{"formula": "magnesium diffusion along the (11-22)[1-100] symmetric tilt grain boundary in hexagonal close-packed ruthenium", "xc": "PBEsol", "remark": "the same calculation in r2SCAN missed its lab check", "energy of the substitutional Mg above the most stable state of Mg there [eV]": 0.00, "energy of the pair of substitutional Mg and a vacancy on Ru sites above the most stable state of Mg there [eV]": 2.05}
{"formula": "transgranular (lattice) diffusion of Mg in fcc Al", "xc": "RPBE", "remark": "the same calculation in r2SCAN missed its lab check", "energy of the substitutional Mg above the most stable state of Mg there [eV]": 0.00, "energy of the pair of substitutional Mg and a vacancy on Al sites above the most stable state of Mg there [eV]": 0.63}
{"formula": "Mg migration along the coincidence-lattice interface of Cu(111) with Si-terminated 3C-SiC(111)", "case": "domain-matched at 13:9 surface unit cells, 13.9° twist, SiC carrying strains of -1.4% and -1.4%", "xc": "r2SCAN", "remark": "this method missed its lab check; an idealized interface", "energy of the substitutional Mg above the most stable state of Mg there [eV]": 0.00, "energy of the pair of substitutional Mg and a vacancy on Cu sites above the most stable state of Mg there [eV]": 0.78}